clean (100) surface of TiN, inhibitor layer of 1,3-diisopropylimidazol-2-ylidene (bound by IiPr → C9H15N2* + ½ H2), lateral cell area 1.78 nm², 0.6 molecules per square nanometre by r2SCAN+rVV10 (remark: its electronic state is in doubt) => mean C–Ti bond distance between adsorbate and surface 2.28 Å, mean Bader (QTAIM) charge of a molecule's largest adsorbed fragment -0.61 e, inhibitor-induced change in the dipole moment of the cell, relative to the uninhibited surface, positive if its positive end points away from the surface 0.31 e Å
bare W(110), MoCl5 adsorbed on a full inhibitor layer of (dimethylamino)dimethyl(3,3,3-trifluoropropyl)silane (bound by SiMe2(C2H4CF3)(NMe2) → SiC6H13NF3* + CH3*; 1.3 per nm²), 1.48 nm² cell by transition-state theory on r2SCAN+rVV10 (remark: not checked against measurements; the inhibitors move aside, over an unknown barrier; with estimated vibrations) => activation energy of non-dissociative desorption at 400 °C (Arrhenius) 5.85 eV, lg(A/s⁻¹) for desorption of the undissociated molecule, T = 400 °C 18.7, lg(k_des/s⁻¹), molecular desorption, T = 250 °C -37.7, lg(k_des/s⁻¹), molecular desorption, T = 400 °C -25.1, lg(k_des/s⁻¹), molecular desorption, T = 550 °C -17.2
amorphous Al2O3 with 7.2 OH per nm², reaction C8H11O2Si* + H* → C6H6 + C2H6O2Si* at a full inhibitor layer of trimethoxy(phenyl)silane (bound by SiPh(OMe)3 + H* → SiC8H11O2* + CH4O; 1.8 per nm²), 1.11 nm² cell by transition-state theory on optB88-vdW//r2SCAN+rVV10 (remark: r2SCAN+rVV10 missed its lab check on layers' densities and losses; one patch of a glass that a learned potential made; the slab has a lower form; with estimated vibrations) => log10 of the net turnover frequency in s⁻¹ at 150 °C, neglecting competing reactions -3.1, log10 of the net turnover frequency in s⁻¹ at 250 °C, neglecting competing reactions -0.1, log10 of the net turnover frequency in s⁻¹ at 350 °C, neglecting competing reactions 2.0, log10 of the net turnover frequency in s⁻¹ at 450 °C, neglecting competing reactions 3.4
β-Si3N4(0001) with 6.0 OH and 6.0 NH per nm², carrying the product of O-H* + MoCp2H2 → O-MoH(C5H5)2* + H2, reaction MoH(C5H5)2* + H2 → MoH2(C5H5)* + CpH, slab cell with a surface area of 1.50 nm² by optB88-vdW//r2SCAN+rVV10 (remark: not checked against measurements; the slab has a lower form) => energy barrier with respect to the adsorbed state 2.07 eV, E_TS − E(separated reactants) 1.97 eV, reaction energy between isolated reactants and isolated products 1.56 eV
bare Ru(0001), reaction Ru(tmm)(CO)3 → C7H5O3Ru* + H* (by C-H scission; Ru(tmm)(CO)3 = tricarbonyl(trimethylenemethane)ruthenium) at a full inhibitor layer of 1-hexene (bound by BuCHCH2 → C6H11* + ½ H2; 4.4 per nm²), 1.57 nm² cell, gas at 10 Pa by transition-state theory on optB88-vdW//r2SCAN+rVV10 (remark: not checked against measurements; an unconfirmed saddle; assumes that the H is carried off; the inhibitors move aside, over an unknown barrier; with estimated vibrations) => log10 of the net turnover frequency in s⁻¹ at 150 °C, neglecting competing reactions -19.5, log10 of the net turnover frequency in s⁻¹ at 250 °C, neglecting competing reactions -16.0, log10 of the net turnover frequency in s⁻¹ at 350 °C, neglecting competing reactions -13.6
amorphous SiO₂ surface bearing 4.1 OH groups per nm², reaction O-H* + HfCl4 → O-HfCl3* + HCl at a full inhibitor layer of phenylphosphonic acid (bound by PhPO3H2 + OH* → PC6H6O3* + H2O; 3.4 per nm²), less one molecule per cell,, slab cell with a surface area of 1.45 nm² by r2SCAN+rVV10 (remark: not checked against measurements; one patch of a glass that a learned potential made; the slab has a lower form) => E_TS − E(separated reactants) -0.36 eV, energy barrier with respect to the adsorbed state 1.51 eV, inhibitor-induced shift in transition-state energy (inhibited minus uninhibited surface, each at its best site) 0.37 eV, final-state energy with products adsorbed, relative to reactants at infinite separation -0.42 eV, reaction energy between isolated reactants and isolated products -0.64 eV
clean c-TaN(100), distorted, MoO2Cl2 adsorbed on a full inhibitor layer of acetic acid (bound by AcOH → C2H3O2* + ½ H2; 5.2 per nm²), less one molecule per cell,, slab cell with a surface area of 1.54 nm² by rev-vdW-DF2//r2SCAN+rVV10 (remark: not checked against measurements; its electronic state is in doubt; the ideal slab's distortion is peculiar to this cell) => molecular adsorption energy (negative if bound) -3.59 eV
amorphous HfO₂ surface bearing 6.7 OH groups per nm², reaction O-H* + ZnEt2 → O-ZnEt* + C2H6 (ZnEt2 = diethylzinc) at a full inhibitor layer of butanethiol (bound by BuSH + OH* → C4H9S* + H2O; 3.3 per nm²), less one molecule per cell,, lateral cell area 1.19 nm², under 10 Pa of gas by transition-state theory on optB88-vdW//r2SCAN+rVV10 (remark: not checked against measurements; one patch of a glass that a learned potential made; with estimated vibrations) => log10 of the net turnover frequency in s⁻¹ at 150 °C, neglecting competing reactions 1.6, log10 of the net turnover frequency in s⁻¹ at 250 °C, neglecting competing reactions 1.1, log10 of the net turnover frequency in s⁻¹ at 350 °C, neglecting competing reactions 0.8
H-passivated Ge(100)-2×1 with each dimer atom bonded to one H, Si2H6 adsorbed, slab cell with a surface area of 1.28 nm² by HSE06-D3(BJ)//r2SCAN+rVV10 (remark: not checked against measurements) => molecular adsorption energy (negative if bound) -0.56 eV
bare Ta(110) surface, reaction MoCl5 → MoCl4* + Cl* at a full inhibitor layer of aniline (bound by aniline → C6H6N* + ½ H2; 2.4 per nm²), less one molecule per cell,, lateral cell area 1.23 nm², under 10 Pa of gas by transition-state theory on optB88-vdW//r2SCAN+rVV10 (remark: not checked against measurements; its electronic state is in doubt; the product can fall back, so it assumes a further step that takes 1 s; with estimated vibrations) => log10 of the net turnover frequency in s⁻¹ at 250 °C, neglecting competing reactions -2.0, log10 of the net turnover frequency in s⁻¹ at 400 °C, neglecting competing reactions -1.6, log10 of the net turnover frequency in s⁻¹ at 550 °C, neglecting competing reactions -1.3
amorphous Ta₂O₅ at an OH density of 4.7 per nm² on which Ru(cymene)(chd) has bound as O-Ru(cymene)(chd·H)* by taking H from a surface O-H*, reaction Ru(cymene)(chd·H)* + H2 → Ru(chd·H)(H2)* + cymene (with the co-reactant's H-H bond parted), slab cell with a surface area of 1.27 nm² by r2SCAN+rVV10 (remark: not checked against measurements; a lower path may exist; an approximate top, which may be no true saddle; an unconfirmed saddle; one patch of a glass that a learned potential made; the slab has a lower form) => energy barrier with respect to the adsorbed state 1.12 eV, E_TS − E(separated reactants) 0.98 eV
bare Co(0001) surface, reaction MoCl5 → MoCl4* + Cl* at a full inhibitor layer of ethanol (bound by EtOH → C2H5O* + ½ H2; 5.4 per nm²), lateral cell area 1.47 nm², under 10 Pa of gas by transition-state theory on optB88-vdW//r2SCAN+rVV10 (remark: not checked against measurements; a product has no bond to the surface, and might desorb; from a constrained structure, not a true saddle; the adsorbed precursor is ionized, so this holds only at about one per cell; the product can fall back, so it assumes a further step that takes 1 s; the top may be a constrained point on the way into the layer; with estimated vibrations) => log10 of the net turnover frequency in s⁻¹ at 250 °C, neglecting competing reactions -2.5, log10 of the net turnover frequency in s⁻¹ at 400 °C, neglecting competing reactions -3.1, log10 of the net turnover frequency in s⁻¹ at 550 °C, neglecting competing reactions -5.0
bare Mo(110) surface, reaction MoO2Cl2 → MoOCl2* + O* at a full inhibitor layer of 1-octanethiol (bound by OctSH → C8H17S* + ½ H2; 5.9 per nm²), less one molecule per cell,, lateral cell area 1.54 nm², under 10 Pa of gas by transition-state theory on optB88-vdW//r2SCAN+rVV10 (remark: not checked against measurements; from a constrained structure, not a true saddle; its electronic state is in doubt; the inhibitors move aside, over an unknown barrier; the reference layer relaxed to a lower form; the top may be a constrained point on the way into the layer; with estimated vibrations) => lg(k/s⁻¹) for the reaction starting from the adsorbed state, 400 °C 8.0
H-terminated Si(110) (one H per top-layer Si atom), reaction Ru(dmbd)(CO)3 → Ru(dmbd)(CO)2* + CO (Ru(dmbd)(CO)3 = tricarbonyl(2,3-dimethylbutadiene)ruthenium), lateral cell area 1.25 nm², under 10 Pa of gas by transition-state theory on rev-vdW-DF2//r2SCAN+rVV10 (remark: this method missed its lab check on sticking probabilities) => k_B T² d ln k/dT for the reaction from the adsorbed state at 250 °C 1.58 eV, lg(k/s⁻¹) for the reaction starting from the adsorbed state, 250 °C -1.9, decadic logarithm of the reverse reaction rate constant, k in s⁻¹, at 250 °C 8.0, log10 of the reactive uptake coefficient at 250 °C -16.4
bare Cu(111) surface, tricarbonyl(trimethylenemethane)ruthenium adsorbed on a full inhibitor layer of hexafluoroacetylacetone (enol) (bound by Hhfac → C5HO2F6* + ½ H2; 2.7 per nm²), less one molecule per cell,, slab cell with a surface area of 1.48 nm² by transition-state theory on r2SCAN+rVV10 (remark: not checked against measurements; the inhibitors move aside, over an unknown barrier; with estimated vibrations) => lg(A/s⁻¹) for desorption of the undissociated molecule, T = 250 °C 18.1, lg(k_des/s⁻¹), molecular desorption, T = 150 °C 2.8, lg(k_des/s⁻¹), molecular desorption, T = 250 °C 5.7, lg(k_des/s⁻¹), molecular desorption, T = 350 °C 7.7